Simulation summary

| formula | space group | measured | theory | remark | result |
|---|---|---|---|---|---|
| Cs₂Li₂PtO₄ | C2/m | - | PBEsol | doubtful | ε_∞ (isotropic average) 5.331; static refractive index n(0) averaged over directions 2.309 |
| Sr₅N₂S₂ | C2/m | - | PBEsol | doubtful | ε_∞ (isotropic average) 5.942; static refractive index n(0) averaged over directions 2.438 |
| CsIrTe₂ | P3̄m1 | - | PBEsol | doubtful | ε_∞ (isotropic average) 12.60; static refractive index n(0) averaged over directions 3.550 |
| rhombohedral KNbO₃ | R3m | KNbO3 (Amm2): electronic permittivity = 4.69, refractive index = 2.33 (at 633 nm), size of the birefringence = 0.1478 (single crystal) | LDA | - | ε_∞ (isotropic average) 5.333; static refractive index n(0) averaged over directions 2.309; birefringence (n_e − n_o) -0.106 |
| SiSe₂O₆ | P2₁/c | - | PBEsol | - | ε_∞ (isotropic average) 3.595; static refractive index n(0) averaged over directions 1.896 |
| LiAgS | Pmn21 | - | r2SCAN+D3(BJ) | - | ε_∞ (isotropic average) 5.647; static refractive index n(0) averaged over directions 2.376 |
| Rb₂Mg₂PSb | P4mm | - | PBEsol | doubtful | ε_∞ (isotropic average) 7.229; lattice thermal conductivity at 300 K, averaged over x, y and z 2.101 W/m-K; κ_L (⊥ c, 300 K) 2.738 W/m-K; lattice contribution to the c-axis thermal conductivity at 300 K 0.827 W/m-K; average lattice thermal conductivity of the isotopically pure crystal at 300 K 2.130 W/m-K; static refractive index n(0) averaged over directions 2.689 |
| Ca2BiSbO6 | R-3 | - | r2SCAN+D3(BJ)-ATM | - | ε_∞ (isotropic average) 4.498; static refractive index n(0) averaged over directions 2.121; birefringence (n_e − n_o) -0.104 |